formula & space group & case & theory & remark & total spin magnetic moment of the cell [μ_B] & largest local spin magnetic moment μ$_{spin}$ [μ_B] \\
\hline
Sc2VO5 & I-4 & Ga substituting for V (4-fold site), 1 in 5 & r²SCAN+rVV10 & - & 3 & 0.635 \\
WMoSe3Te & P-3m1 & In substituting for W, 16.7% In & r²SCAN+D3(BJ) & doubtful & 0.090 & 0.025 \\